Formula; Symmetry; Theory; Result
yttrium magnesium selenide Y₂MgSe₄; Fd-3m; the study of doping limits (r²SCAN+rVV10, against HSE06's band edges); "p-type pinning energy relative to the VBM 0.48 eV; n-type pinning energy below the CBM -0.643 eV"
mercury zinc selenide HgZn₂Se₃; Cc; the study of doping limits (r²SCAN+rVV10, against HSE06's band edges); "p-type pinning energy relative to the VBM -0.30 eV; n-type pinning energy below the CBM -0.10 eV"
strontium tin selenide SrSn₃Se₄; R-3m; the study of doping limits (r²SCAN+rVV10, against HSE06's band edges); "p-type pinning energy relative to the VBM -0.59 eV; n-type pinning energy below the CBM 0.37 eV"
Ba3SrCa2W2O12; P1; the study of doping limits (r²SCAN, against HSE06's band edges); p-type pinning energy relative to the VBM 1.35 eV
post-perovskite MgGeO3; Cmcm; the study of doping limits (r²SCAN, against HSE06's band edges); "p-type pinning energy relative to the VBM 1.27 eV; n-type pinning energy below the CBM 1.12 eV"
CdTe; P6422; the study of doping limits (r²SCAN+rVV10, against HSE06's band edges); p-type pinning energy relative to the VBM 0.08 eV
LiPr2NbO6; P21/c; the study of doping limits (r²SCAN, against HSE06's band edges); "p-type pinning energy relative to the VBM 1.68 eV; n-type pinning energy below the CBM 0.61 eV"
silver magnesium gallium telluride AgMgGaTe₃; I-42d; the study of doping limits (r²SCAN, against HSE06's band edges); "p-type pinning energy relative to the VBM 0.35 eV; n-type pinning energy below the CBM 0.55 eV; doping limit (lesser of n-type and p-type) 0.35 eV"
MgZnSn2As4; I-4; the study of doping limits (r²SCAN, against HSE06's band edges); "p-type pinning energy relative to the VBM 0.27 eV; n-type pinning energy below the CBM -0.39 eV; higher of the two doping limits, each measured into the gap from its band edge 0.27 eV"
PrAsO₃; P2₁/c; the study of doping limits (r²SCAN+rVV10, against HSE06's band edges); "p-type pinning energy relative to the VBM 0.71 eV; n-type pinning energy below the CBM 1.36 eV"
rhombohedral PbZrO₃; R3m; the study of doping limits (r²SCAN, against HSE06's band edges); p-type pinning energy relative to the VBM 0.87 eV
zinc hafnium oxide Zn₂HfO₄; P4₁22; the study of doping limits (r²SCAN, against HSE06's band edges); "p-type pinning energy relative to the VBM 1.85 eV; n-type pinning energy below the CBM 0.72 eV"